Calculated properties

| Compound | Symmetry | Theory | Remark | ΔE_mix vs. I-4 HfZrGe2O8 and I-4 HfZrSi2O8 [meV/atom] |
|---|---|---|---|---|
| ordered Hf0.5Zr0.5Si0.5Ge0.5O4 | I-4 | PW91 | doubtful: it includes the strain energy of another functional's geometry | 6.396 |